Simulation summary

r2SCAN run on SrYAl4 (I-4m2) finished: calculated density = 3.167 g/cm^3, mean nearest-neighbour distance = 2.802 angstrom, unit cell dimension a = 4.370 angstrom, lattice parameter c = 15.62 angstrom, average nearest-neighbor distance at the 3-coordinate Al site = 2.564 angstrom
r2SCAN run on Al4N3P (P-43m), +0.75% biaxial strain parallel to (001) finished: calculated density = 2.966 g/cm^3, mean nearest-neighbour distance = 1.995 angstrom, minimum distance from P to its nearest neighbors = 2.198 angstrom, maximum first-shell bond length around phosphorus = 2.198 angstrom, εzz (z normal to the (001) plane) = -0.763 %
r2SCAN run on ordered In0.5Ga0.5Sb0.5As0.5 (P3m1) finished: calculated density = 5.493 g/cm^3, mean nearest-neighbour distance = 2.602 angstrom, unit cell dimension a = 4.312 angstrom, lattice parameter c = 21.47 angstrom, average nearest-neighbor distance at the 4-coordinate Sb site = 2.729 angstrom
r2SCAN run on bixbyite In2O3 (Ia-3), +2.4% biaxial strain parallel to (001) finished: calculated density = 6.879 g/cm^3, mean nearest-neighbour distance = 2.156 angstrom, minimum distance from In to its nearest neighbors = 2.150 angstrom, maximum first-shell bond length around indium = 2.248 angstrom, εzz (z normal to the (001) plane) = -2.428 %; vs measured: unstrained In2O3 (Ia-3): density 7.12 g/cm³ (bulk)
r2SCAN run on ordered HfZn0.5Cd0.5 (P4/mmm) finished: calculated density = 11.54 g/cm^3, mean nearest-neighbour distance = 2.920 angstrom, unit cell dimension a = 3.087 angstrom, lattice parameter c = 8.070 angstrom, average nearest-neighbor distance at the 12-coordinate Cd site = 3.087 angstrom
PBEsol run on Hf4CF3 (Pm-3m) finished: calculated density = 12.25 g/cm^3, mean nearest-neighbour distance = 2.367 angstrom, unit cell dimension a = 4.734 angstrom, average nearest-neighbor distance at the 6-coordinate F site = 2.367 angstrom
r2SCAN run on Mg2InN (R-3m) finished: calculated density = 4.340 g/cm^3, mean nearest-neighbour distance = 2.393 angstrom, unit cell dimension a = 3.215 angstrom, lattice parameter c = 22.76 angstrom, average nearest-neighbor distance at the 12-coordinate In site = 3.274 angstrom
r2SCAN+rVV10 run on GaSb3STe5 (R3m) finished: calculated density = 6.174 g/cm^3, mean nearest-neighbour distance = 2.894 angstrom, unit cell dimension a = 4.148 angstrom, lattice parameter c = 59.82 angstrom, average nearest-neighbor distance at the 6-coordinate Ga site = 2.878 angstrom
r2SCAN run on Y2TiNbGe2 (P-4m2) finished: calculated density = 6.093 g/cm^3, mean nearest-neighbour distance = 2.829 angstrom, unit cell dimension a = 4.023 angstrom, lattice parameter c = 7.812 angstrom, average nearest-neighbor distance at the 5-coordinate Y site = 3.008 angstrom
PBEsol run on ordered CaPd2Si0.5Ge0.5Sb (Amm2) finished: calculated density = 7.087 g/cm^3, mean nearest-neighbour distance = 2.620 angstrom, unit cell dimension a = 6.247 angstrom, unit cell dimension b = 6.133 angstrom, lattice parameter c = 10.40 angstrom, average nearest-neighbor distance at the 5-coordinate Sb site = 2.644 angstrom
r2SCAN run on ordered W0.75Mo1.25Ta (Imm2) finished: calculated density = 14.85 g/cm^3, mean nearest-neighbour distance = 2.757 angstrom, unit cell dimension a = 4.522 angstrom, unit cell dimension b = 13.57 angstrom, lattice parameter c = 6.399 angstrom, average distance between Mo and its 8 nearest neighbours = 2.767 angstrom
r2SCAN run on TaPd6Sb (P4/mmm) finished: calculated density = 12.39 g/cm^3, mean nearest-neighbour distance = 2.763 angstrom, unit cell dimension a = 5.681 angstrom, lattice parameter c = 3.907 angstrom, average nearest-neighbor distance at the 12-coordinate Ta site = 2.777 angstrom
r2SCAN run on Hg2Zn2Se3Te (Cm) finished: calculated density = 6.791 g/cm^3, mean nearest-neighbour distance = 2.526 angstrom, unit cell dimension a = 14.17 angstrom, unit cell dimension b = 4.265 angstrom, lattice parameter c = 7.371 angstrom, lattice parameter β (conventional cell) = 100.1 °
r2SCAN run on Al2NP (P-4m2) finished: calculated density = 2.793 g/cm^3, mean nearest-neighbour distance = 2.094 angstrom, unit cell dimension a = 3.529 angstrom, lattice parameter c = 9.445 angstrom, average nearest-neighbor distance at the 4-coordinate Al site = 2.137 angstrom
r2SCAN run on Ca2CdSbBi (Cmc21) finished: calculated density = 5.695 g/cm^3, mean nearest-neighbour distance = 3.031 angstrom, unit cell dimension a = 4.677 angstrom, unit cell dimension b = 17.77 angstrom, lattice parameter c = 7.344 angstrom, average nearest-neighbor distance at the 4-coordinate Cd site = 2.933 angstrom
r2SCAN run on Hf2TiAl (P4/mmm) finished: calculated density = 9.449 g/cm^3, mean nearest-neighbour distance = 2.983 angstrom, unit cell dimension a = 4.265 angstrom, lattice parameter c = 4.172 angstrom, average nearest-neighbor distance at the 12-coordinate Ti site = 2.994 angstrom
r2SCAN run on Mg2GaSn (I4/mmm) finished: calculated density = 4.676 g/cm^3, mean nearest-neighbour distance = 3.065 angstrom, unit cell dimension a = 4.494 angstrom, lattice parameter c = 8.338 angstrom, average nearest-neighbor distance at the 12-coordinate Ga site = 3.102 angstrom
PBEsol run on ordered ZnS0.25Se0.5Te0.25 (P-4m2) finished: calculated density = 5.255 g/cm^3, mean nearest-neighbour distance = 2.434 angstrom, unit cell dimension a = 4.027 angstrom, lattice parameter c = 11.29 angstrom, average nearest-neighbor distance at the 4-coordinate Zn site = 2.461 angstrom
r2SCAN run on BaAu2SiO3Se (P1) finished: calculated density = 7.188 g/cm^3, mean nearest-neighbour distance = 1.966 angstrom, unit cell dimension a = 5.447 angstrom, unit cell dimension b = 5.702 angstrom, lattice parameter c = 5.707 angstrom, average nearest-neighbor distance at the 2-coordinate O site = 1.866 angstrom
r2SCAN run on TiIrAgCu (F-43m) finished: calculated density = 11.72 g/cm^3, mean nearest-neighbour distance = 2.665 angstrom, unit cell dimension a = 6.155 angstrom, average nearest-neighbor distance at the 8-coordinate Ag site = 2.665 angstrom
HSE06 run on Al2O3 (P63/mmc) finished: calculated density = 3.764 g/cm^3, mean nearest-neighbour distance = 1.863 angstrom, unit cell dimension a = 3.005 angstrom, lattice parameter c = 11.50 angstrom, average distance from the Al site to the atoms in its nearest-neighbour shell = 1.901 angstrom; vs measured: density 3.35 g/cm³ (χ), a = 5.63 Å (χ)
HSE06 run on MnAl2S2Se2 (P1) finished: calculated density = 3.301 g/cm^3, mean nearest-neighbour distance = 2.327 angstrom, unit cell dimension a = 5.619 angstrom, unit cell dimension b = 5.651 angstrom, lattice parameter c = 6.522 angstrom, average distance between Al and its 4 nearest neighbours = 2.329 angstrom
r2SCAN run on ordered Ga0.4Al0.2In0.4N (R3m) finished: calculated density = 6.039 g/cm^3, mean nearest-neighbour distance = 1.979 angstrom, unit cell dimension a = 3.295 angstrom, lattice parameter c = 40.89 angstrom, average nearest-neighbor distance at the 4-coordinate N site = 2.030 angstrom
r2SCAN run on AuIn2 (Fm-3m), [110] axis strained uniaxially by +1.5% finished: calculated density = 9.945 g/cm^3, mean nearest-neighbour distance = 2.842 angstrom, minimum distance from Au to its nearest neighbors = 2.842 angstrom, maximum first-shell bond length around gold = 2.857 angstrom, avg. transverse strain εT = -0.632 %; vs measured: unstrained AuIn2 (Fm-3m): density 10.3 g/cm³
r2SCAN run on LuIn3C6N12 (R3) finished: calculated density = 3.990 g/cm^3, mean nearest-neighbour distance = 1.405 angstrom, unit cell dimension a = 6.139 angstrom, lattice parameter c = 29.06 angstrom, average distance between Lu and its 6 nearest neighbours = 2.289 angstrom, average distance between In and its 6 nearest neighbours = 2.246 angstrom
r2SCAN run on BaRuZnGe2 (I-4m2) finished: calculated density = 6.785 g/cm^3, mean nearest-neighbour distance = 2.671 angstrom, unit cell dimension a = 4.117 angstrom, lattice parameter c = 12.97 angstrom, average nearest-neighbor distance at the 4-coordinate Zn site = 2.474 angstrom
PBEsol run on Au2HgGeTeSSe2 (P1) finished: calculated density = 8.160 g/cm^3, mean nearest-neighbour distance = 2.444 angstrom, unit cell dimension a = 5.974 angstrom, unit cell dimension b = 6.110 angstrom, lattice parameter c = 6.879 angstrom, average nearest-neighbor distance at the 4-coordinate Au site = 2.640 angstrom
r2SCAN run on MoCuAl (P4/nmm) finished: calculated density = 7.360 g/cm^3, mean nearest-neighbour distance = 2.574 angstrom, unit cell dimension a = 3.137 angstrom, lattice parameter c = 8.551 angstrom, average nearest-neighbor distance at the 14-coordinate Mo site = 2.843 angstrom
r2SCAN+rVV10 run on MnPtO4 (P-1) finished: calculated density = 7.914 g/cm^3, mean nearest-neighbour distance = 1.929 angstrom, unit cell dimension a = 2.982 angstrom, unit cell dimension b = 5.173 angstrom, lattice parameter c = 5.205 angstrom, average nearest-neighbor distance at the 6-coordinate Pt site = 2.013 angstrom
PBEsol run on YSc3S4 (Pm-3m) finished: calculated density = 4.050 g/cm^3, mean nearest-neighbour distance = 2.623 angstrom, unit cell dimension a = 5.246 angstrom, average distance between Y and its 6 nearest neighbours = 2.623 angstrom, average distance between Sc and its 6 nearest neighbours = 2.623 angstrom
r2SCAN run on CuHg2GaSeS3 (P1) finished: calculated density = 6.463 g/cm^3, mean nearest-neighbour distance = 2.371 angstrom, unit cell dimension a = 5.726 angstrom, unit cell dimension b = 5.731 angstrom, lattice parameter c = 6.852 angstrom, average distance between Se and its 4 nearest neighbours = 2.545 angstrom
r2SCAN+rVV10 run on PbCdS2 (C2/m) finished: calculated density = 6.940 g/cm^3, mean nearest-neighbour distance = 2.794 angstrom, unit cell dimension a = 6.953 angstrom, unit cell dimension b = 4.016 angstrom, lattice parameter c = 6.972 angstrom, lattice parameter β (conventional cell) = 109.4 °